Task: estimate the MACE-MPA-0 (machine-learned potential) result for CuBiSe$_{2}$ [R3m].
Answer: formation enthalpy -0.15 eV/atom
In the lab, CuBiSe2 (phase not stated) shows a formation enthalpy of -105.9 kJ/mol (298 K, EMF).

Q: What does revTPSS give for 4H-zinc monosulfide (remark: doubtful: it includes the strain energy of another functional's geometry)?
A: The energy relative to the R3m phase is 0.17 meV atom⁻¹.